Q: What does r2SCAN meta-GGA give for α-sodium trioxovanadate(V)?
A: The net magnetic moment μ is 0.0 Bohr magnetons per atom.

Q: What does r2SCAN meta-GGA give for Ni4As5 in P-6m2, no. 187?
A: The net magnetic moment μ is 0.0 Bohr magnetons per atom.

Task: estimate the r2SCAN+rVV10 result for WTc2As in Fm-3m, no. 225.
Answer: net magnetic moment μ 0.2 Bohr magnetons per atom

Q: What does DFT (PBE) give for OsAl in P4/nmm, no. 129?
A: The net magnetic moment μ is 0.0 Bohr magnetons per atom.